Computed values

Ti4WC5 [I4/m, no. 87], spin-orbit: if heavy by Eliashberg theory (on r²SCAN's linear response, with PBEsol's spin-orbit correction) → r2SCAN superconducting transition temperature from isotropic Eliashberg theory including any spin-orbit correction 3.0 K, r2SCAN superconducting critical temperature from the anisotropic Eliashberg equations with any spin–orbit coupling (SOC) correction applied 3.1 K, electron-phonon coupling constant 0.54, ω_log 31.4 meV, electronic heat capacity coefficient calculated with r2SCAN, after any correction for spin-orbit interaction 9.38 mJ/(mol K²), clean-limit London penetration depth (r2SCAN, with any spin-orbit correction) 51 nm
Cu2ZnSnTe3Se [Cm, no. 8] by HSE06 hybrid DFT → calculated smallest valence-to-conduction band separation at the same k-point 0.51 eV, calculated band gap including spin-orbit coupling 0.24 eV
Ru3GaGe2 [P4/mmm, no. 123] by r2SCAN meta-GGA → ρ 10.59 g/cm³, signed distance to the hull of all other phases (positive above) 8 meV/atom, cohesive energy of the solid 5.20 eV atom⁻¹, density of states at the Fermi level 0.26 per eV per atom
Sr2Bi2Te5 [P-3m1, no. 164] by r2SCAN meta-GGA → mean atomic volume 37.0 Å³ per atom